rev-vdW-DF2 gives gaseous Ga2(dmae)2Cl4 (from the crystal with space group P21/c, 2 formula units per primitive cell) a μ of 1.62 D, a lowest harmonic frequency of 26 cm⁻¹, an average Ga-Cl bond distance of 2.201 Å, an average Ga-O bond distance of 1.975 Å and an average Ga-N bond distance of 2.194 Å.
r2SCAN-D4//ωB97X-D3(BJ) predicts that gaseous RhCp(PH3) (name: (cyclopentadienyl)(phosphine)rhodium) (remark: not checked against measurements; a ground state's spin is unsure) has a vertical ionisation energy (VIE) of 6.42 eV, an adiabatic ionisation potential (AIP) of 6.17 eV, an E(neutral) − E(anion) with both at the neutral equilibrium geometry of 0.62 eV and an adiabatic electron affinity EA_ad of 0.99 eV.
PBEsol on rescaled r2SCAN geometries predicts that a suspended (100)-oriented film, 0.63 nm in thickness, of Mo (space group Im-3m, #229) (slab of 4 atomic layers, ordered Cl adlayer (10.1 atoms/nm²) on the top surface) (remark: not checked against measurements; the adsorbed atoms are so close that they probably repel and overlap) has an adsorption energy per Cl atom relative to ½ Cl2 (negative = bound, no ZPE) of -2.82 eV.
r2SCAN + a Boltzmann size-effect model predicts that Pd2In3 (space group P-3m1) (averaged over orientations, single crystal with fully diffuse surfaces) (remark: not checked against measurements; its bulk resistivity comes from a calculation that missed its lab check) has an electrical resistivity as a 5 nm thin film at 295 K of 23.2 μΩ cm, an electrical resistivity as a 10 nm thin film at 295 K of 16.5 μΩ cm, an electrical resistivity as a 20 nm thin film at 295 K of 12.8 μΩ cm and an electrical resistivity as a 50 nm thin film at 295 K of 10.4 μΩ cm.